Q: What does HSE06+rVV10 on r²SCAN+rVV10 geometries give for Pt adatom on a free-standing 1H-MoS2 monolayer with a V_S2 column vacancy (top and bottom S of the same column missing) (where it lands, in a periodic sheet of 79 atoms)?
A: The highest filled level relative to the vacuum (on the atom's side) is -6.22 eV and the lowest empty level relative to the vacuum (on the atom's side) is -4.48 eV.

Task: estimate the LAK on r²SCAN geometries result for an O atom (neighbours Ga at 1.90 Å (which has 4 O), Ga at 1.91 Å (5 O), Ga at 1.95 Å (4 O); 2.4 Å from the defect) at interstitial H (charge 0; as H on metal; nearest metals Ga at 1.8 Å, Ga at 1.9 Å, Ga at 2.4 Å, Ga at 2.9 Å and Ga at 3.0 Å) in amorphous Ga2O3 (remark: a learned potential made the glass; the structure isn't a minimum in HSE06; this form is never the stable one in HSE06).
Answer: net s spin on the atom (in its PAW sphere) 0.006 electrons and net p spin on the atom (in its PAW sphere) 0.062 electrons

Q: What does ωB97M(2)//PBE0-D3(BJ) give for the gas-phase reaction Al(CH3CH(CH2)CH3)2I → AlH(CH3CH(CH2)CH3)I + CH3C(CH2)CH3 (remark: the same calculation in ωB97M-V missed its lab check)?
A: The reaction enthalpy at 298 K is 112.6 kJ/mol.

Task: estimate the r²SCAN on HSE06 geometries result for a carbon atom occupying a silicon lattice site adjacent to an oxygen atom occupying a nitrogen lattice site in β-trisilicon tetranitride (charge 0, spin 1/2, on the N site with 3 Si at a mean 1.73 Å, about Cs symmetry, nucleus: Si with 4 N at 1.73 to 1.78 Å, 2.9 Å from the atom with the most spin, mean of 2 alike) (remark: the isotropic part lacks core polarization).
Answer: isotropic ²⁹Si hyperfine coupling a -49.5 MHz and axial ²⁹Si hyperfine coupling b (A∥ = a + 2b) -3.40 MHz

Task: estimate the DFT-PBEsol result for the tetragonal P42/nmc phase of HfO2 with Al (6.25% of cation sites) and Ti (3.12% of cation sites), charge-balanced by vacancies on 1.56% of the O sublattice (stress-free, one quasi-random Hf29Al2TiO63 cell) (remark: not checked against measurements; the tetragonal cell is distorted, and is tetragonal only on average).
Answer: mean optical permittivity 5.06

Task: estimate the transition-state theory on rev-vdW-DF2//r²SCAN+rVV10 result for the reaction EtOH → OEt* + H* (by O-H scission, opening one of the surface's Si-O bonds; EtOH = ethanol) on a-SiO2 slab with 4.1 surface OH per nm² (1.45 nm² cell, gas at 10 Pa) (remark: this method missed its lab check on sticking probabilities; a lower path may exist; one patch of a glass that a learned potential made; the product can fall back, so it assumes a further step that takes 1 s; the slab has a lower form; with estimated vibrations).
Answer: log10 of the net rate per site in s⁻¹, ignoring competing reactions (150 °C) -4.8, log10 of the net rate per site in s⁻¹, ignoring competing reactions (250 °C) -6.2, log10 of the net rate per site in s⁻¹, ignoring competing reactions (350 °C) -7.3 and log10 of the net rate per site in s⁻¹, ignoring competing reactions (450 °C) -8.0

Task: estimate the DFT-HSE06 result for wurtzite ZnO with 25% Li and 25% B on the cation sublattice (stress-free, one quasi-random Zn24Li12B12O48 cell) (remark: not checked against measurements).
Answer: electromechanical coupling kt² 3.7 %

Q: What does DFT-r2SCAN give for an O vacancy near the interface of Si4O5N2 on Si(001) (1.9 Å into the amorphous Si4O5N2 from interface 1, total charge +1, reaction: Si-H-Si → Si-Si + H on a nearby anion) (remark: one path at one site in one model; not checked against measurements)?
A: The forward barrier is 1.87 eV, the reverse barrier is 2.33 eV and the reaction energy (final less initial state) is -0.46 eV.